Calculated properties

| formula | space group | theory | remark | result | expt. |
|---|---|---|---|---|---|
| ZnSiO₃ | R3c, rhombohedral | PET-OMAD-S+D3(BJ) (machine-learned potential) | - | bulk modulus 262 GPa | ZnSiO3 (clinopyroxene P21/c): bulk modulus = 68 GPa (high-pressure phase) |
| intermetallic Pt₂Fe₇ | P3̄1m, trigonal | DFT-HSE06 | doubtful: the cells may be in different spin or electronic states, so their differences needn't come from the stated change | atomic volume 13.5 Å3/atom | - |
| intermetallic VNi₂Zn | P4/mmm, tetragonal | r2SCAN-L | - | density of states within about 0.2 eV of the Fermi energy 0.662 states/eV per atom; ⟨vF⟩ 3.716 10⁵ m/s | - |
| Li3Ti3Ir3SnSi2 | Imm2 | DFT-r2SCAN | - | atomic volume 13.9 Å3/atom | - |